Computed values

gaseous Ga(vinyl)2⁺, singlet, cation of: divinylgallium by ωB97X-D3(BJ) → ZPE 2.312 eV